{"formula": "ScHfIrPd", "sg": "F-43m, cubic", "case": "neutral Hf-on-Ir antisite defect (Hf_Ir), 32-atom supercell", "xc": "MS1", "average DOS within approximately ±0.4 eV of the Fermi level [states/eV per atom]": 0.737}
{"formula": "MgPbBr4", "sg": "P2/m, monoclinic", "xc": "HISS", "CBM effective mass [m0]": 0.57}
{"formula": "3R-MoS2", "case": "Rh-on-Mo substitution (Rh_Mo), dopant: Rh, 5%", "xc": "HISS", "theoretical maximum bandgap in the neighbourhood of the Fermi energy [eV]": 1.171, "theoretical E_gap (HOMO-LUMO) [eV]": 1.171, "total magnetic moment per cell [μ_B]": 3, "largest atomic spin magnetic moment [μ_B]": 0.456}
{"formula": "Mo2Ge3", "sg": "C2/m, monoclinic", "xc": "DFT (PBEsol)", "cell volume per atom [Å3/atom]": 16.6}
{"formula": "Al5GaN2As4", "sg": "Cm, monoclinic", "xc": "r2SCAN meta-GGA", "mean nearest-neighbour (NN) separation for aluminum [Å]": 2.055}
{"formula": "Pb5SnTe6", "sg": "P-3m1", "case": "Bi substituting for Pb (site 1 of 3), 1 in 15", "xc": "DFT (PBEsol)", "remark": "doubtful", "energy of substitution [eV]": 0.76}
{"formula": "SiP", "sg": "R-3m", "case": "sheet, 3 layers", "xc": "r2SCAN+D3(BJ)", "cleavage energy [J m-2]": 0.34}
{"formula": "Au4ZnCdSi2Se8", "sg": "Pm", "xc": "r2SCAN meta-GGA", "enthalpy of formation [eV atom⁻¹]": -0.33}